{"compound": "LaBiAl₂O₆", "space_group": "R3", "method": "r²SCAN", "remark": "doubtful: it includes the strain energy of another functional's geometry", "BiAlO₃–LaAlO₃ mixing energy (R3c endmembers as reference) [meV atom⁻¹]": 5.994}